Calculated properties

We ran RPA+ on r2SCAN's orbitals on Ga migration by the vacancy mechanism in GaN (wurtzite, charge -3) (remark: not checked against measurements) and found that its single-hop diffusion barrier at the second-shortest hop distance of 3.18 Å is 2.07 eV.
When Na migration by the interstitial mechanism in GaSb (zinc-blende, charge +1) is calculated with RPA+ on r2SCAN's orbitals, the Em (3D) is 0.92 eV.
We ran DFT-r2SCAN on interstitial copper (Cu_i) diffusion in monoclinic ZrO2 (P2_1/c, monoclinic) (q=+1) and found that its migration barrier in the (1 0 0) plane is 1.72 eV and its upper-bound estimate of the three-dimensional migration energy barrier is 2.38 eV.
When interstitial magnesium (Mg_i) diffusion in orthorhombic YF3 (Pnma, orthorhombic) (q=+2) is calculated with DFT-HSE06, the barrier to migration in the [0 1 0] direction is 1.79 eV.